- planar-constrained hexagonal h-AlN with 16.7% of the cations replaced by Zn and 16.7% by Ti, pinned to the wurtzite polymorph's (0001) surface mesh, biaxial in-plane strain of +2%, cation disorder from a single Al₃₂Zn₈Ti₈N₄₈ SQS: HSE06 on r2SCAN+rVV10 geometries (remark: not checked against measurements) E_VBM − E_VBM(wurtzite film), aligned at the anions 0.83 eV, conduction band minimum relative to that of the wurtzite film, aligned at the anions -0.42 eV